First-principles data

At the HSEsol level, the (101̄1) facet of hcp aluminium (P6₃/mmc) (film 15.3 angstroms in thickness) shows a computed band gap of 0.00 eV. Measurements on bulk Al (Fm-3m) find a band gap of 0 eV (a metal, no gap).
At the r²SCAN level, a two-dimensional crystal of HfSSe (C2/m) (2-layer) shows an E_vac − E_VBM of 6.13 eV.
According to GGA-PBEsol, the (0 1 0) facet of CGe₆Si (Cm) (film 3.8 angstroms in thickness) has an electron affinity χ of 4.31 eV.
At the HISS level, the (100) surface of Sn2GeSi (Ama2) (8.5 Å film, hydrogen-capped) (remark: doubtful: this k-mesh is coarse for a metal) shows an electron affinity χ of 3.35 eV.
According to HSE, Ag₂Cr₂MnS₆ (C2/m) has a ΔEf of -0.70 eV/atom.
At the DFT-LDA level, neutral V_Br in actinium oxybromide (AcOBr) (P4/nmm) (24-atom supercell, elemental reference states) (remark: doubtful: it includes the strain energy of another functional's geometry) shows a defect formation enthalpy ΔHf of 4.53 eV.
According to r2SCAN+D3(BJ)-ATM, the (1 1 0) facet of AlCuIrTi (F4̄3m) (film 4.3 angstroms in thickness) has a work function of 4.36 eV.
At the DFT-LDA level, TaNiSi (F-43m) shows an electronic DOS in a window of about ±0.4 eV centered on the Fermi energy of 0.774 states/eV per atom.
According to SevenNet-l3i5 (machine-learned potential), Ag_Cu in Cu₂FeInSe₄ (I4̄2m) (on 1 of 8 sublattice sites) has a substitutional energy of 0.30 eV.
According to GGA-PBEsol, the (0 1 0) facet of Fe₅Ir (Cmmm) (film 4.3 angstroms in thickness) has a work function of 3.86 eV.
According to GGA-PBEsol, Pd₃W (Pmmn) has an electronic DOS in a window of about ±0.2 eV centered on the Fermi energy of 0.642 states/eV per atom, a modulus of rigidity (Hill average) of 97.07 GPa, a VRH-averaged elastic modulus E of 258.8 GPa, a Voigt-Reuss-Hill Poisson ratio ν_VRH of 0.333, a polycrystalline longitudinal sound velocity of 5.197 km/s and a S-wave velocity of the polycrystalline material of 2.601 km/s.
According to HSE12s, Ti4Nb4Rh (I4/mmm) has an electronic DOS in a window of about ±0.4 eV centered on the Fermi energy of 1.116 states/eV per atom.